Computed values

Crystal  Symmetry  Theory  Result
CaBiMnO5  P2_1/c  r2SCAN+U  site moments (Mn) 1.54 μB
ordered Hf0.5Zr2.5Zn2  P4/mmm  r²SCAN  unscreened plasma energy of free electrons 2.76 eV; least unscreened plasma energy over polarisations 1.25 eV; lowest plasmon 15.85 eV; sunlight absorbed by an opaque piece 44 %; daylight through a 10 nm film 20 %; width of hyperbolic range 0.00 eV